DFT results

Ba$_2$MgO$_3$ in C2/c, no. 15, (10$\bar{1}$) facet by the study of adsorption in HSE06 (starting from r2SCAN's structures) => HSE06 adsorption energy of F 0.084 eV